First-principles data

| compound | system | method | remark | reaction energy (each species adsorbed separately) [eV] |
|---|---|---|---|---|
| the reaction CH3OH* → CH3* + OH* on Ru(0001) precovered with 1.3 PhEt per nm² | 1.59 nm² cell, PhEt: ethylbenzene | optB88-vdW//rev-vdW-DF2 | not checked against measurements | -0.75 |